Calculated properties

| crystal | symmetry | theory | result |
|---|---|---|---|
| C9H13Cl2N3O | P-1 | r²SCAN+rVV10 | calculated min. direct gap 2.21 eV |
| lithium bismuth protactinium oxide (Li2BiPaO6) | R-3 | r²SCAN | calculated min. direct gap 2.64 eV; calculated E_gap with SO coupling 2.24 eV |
| C8H24Cl2N2Si4 | P21/c | HSE | calculated min. direct gap 6.24 eV; calculated E_gap with SO coupling 6.24 eV |
| C22H22I8N4S4 | P-1 | r²SCAN+rVV10 | calculated min. direct gap 1.71 eV; calculated E_gap with SO coupling 1.44 eV |
| strontium ytterbium iridium oxide (Sr3YbIrO6) | R-3c | HSE | calculated min. direct gap 2.95 eV |
| copper nickel tin oxide (CuNiSnO4) | Imma | HSE | calculated min. direct gap 2.13 eV; calculated E_gap with SO coupling 2.05 eV |
| thallium silver chromium chloride (TlAgCrCl6) | C2 | HSE | calculated min. direct gap 1.05 eV; calculated E_gap with SO coupling 1.00 eV |
| TlNiP3O9 | R3 | HSE | calculated min. direct gap 6.02 eV; calculated E_gap with SO coupling 5.83 eV |